DFT results

## HfO2 [Pca2_1], Al–vacancy defect pair (AlHf–VO), charge +2, spin 1/2, on the O site with 4 Hf at a mean 2.18 Å, about C1 symmetry, nucleus: Hf with 6 O at 2.00 to 2.20 Å, 3.24 Å from the atom with the most spin
HSE06 results
remark: the electron may be partly the host's own
atomic spin population (Voronoi partitioning): -0.004 electrons
d-projected spin magnetization within the atom's PAW sphere: -0.003 electrons